DFT results

## monoclinic Ge5Se5S (Cm)
PBEsol results
density: 5.559 g/cc
mean distance to the closest neighbouring atom: 2.592 angstrom
lattice constant a: 6.601 angstrom
lattice constant b: 11.38 angstrom
lattice constant c: 6.677 angstrom
β (conventional cell): 109.8 deg

## hexagonal CaMgIn (P-62m)
PET-OMAD-S (machine-learned potential) results
remark: without LO-TO splitting
top zone-centre optical mode: 212 cm⁻¹

## monoclinic Cu2HgGeSe2Te2 (C2), mercury-site gold, 1 out of 4
HSE06 results
near-Fermi-level density of states (DOS, window half-width ≈ 0.4 eV): 0.232 states/eV per atom

## orthorhombic TiGe (Cmcm), (001)-oriented surface, 12.8 Å thick layer
PBEsol results
calculated band gap E_g: 0.0 eV

## rhombohedral silver(I) nitrate (R-3c)
r2SCAN results
calculated largest energy gap near the Fermi level: 2.065 eV
calculated ε(lowest unoccupied) − ε(highest occupied): 2.065 eV

## tetragonal CaNiAsN (P4/nmm), calcium-site barium, 1 out of 8
optB86b-vdW results
near-Fermi-level density of states (DOS, window half-width ≈ 0.4 eV): 0.395 states/eV per atom

## triclinic Cs2SbSnH (P-1), neutral antimony interstitial, calculated in a cell of 30 atoms
DSH results
calculated ε(lowest unoccupied) − ε(highest occupied): 0.780 eV
M_tot per cell: 1 μ_B
maximum atom-resolved spin moment: 0.205 μ_B

## trigonal Sn2GeSe3 (P3m1), neutral germanium vacancy, calculated in a cell of 24 atoms
PBEsol results
average outward movement of the atoms coordinating the defect site: 0.060 angstrom
maximum host-atom displacement Δr_max: 0.127 angstrom